{"formula": "hydroxylated monoclinic HfO₂(1̄11) surface (2.3 terminal OH/nm², 2.3 bridging OH/nm²)", "case": "surface O atom (bonded to 2 Hf, and to Hf of the adsorbate; 0.5 Å below the adsorbate-free surface's top heavy atom; one of 2 alike) beside the adsorbed product of the step O-H* + (O)2Hf(NEtMe)2* → (O)3Hf(NEtMe)* + HNEtMe (earlier: Hf(NEtMe)4 binds at O-H and loses NEtMe as HNEtMe, then the grafted group loses NEtMe as HNEtMe to another O-H), surface concentration Γ = 0.76 nm⁻²", "xc": "r2SCAN+rVV10", "remark": "the product may have lower forms", "O-Hf bond length (min) [angstrom]": 2.12, "length of the longest oxygen–hafnium bond [angstrom]": 2.22, "O(surface)-Hf(adsorbate) bond distance [angstrom]": 1.97}